| Crystal | Space group | Theory | net spin moment [μ_B/atom] |
|---|---|---|---|
| Cs2CaCl4 | I4/mmm | DFT-r2SCAN | 0.0 |